PET-OMat-S (machine-learned potential) gives Bi2Hf6As in P-62m (on the lattice of Hf6Sb2As) an elastic constant C44 of 68.99 GPa, a Poisson's ratio (Voigt–Reuss–Hill average) of 0.368, an isotropic aggregate V_P of 3.622 km/s, a polycrystalline transverse sound velocity of 1.654 km/s and a Debye temperature from elastic wave velocities of 200.9 K.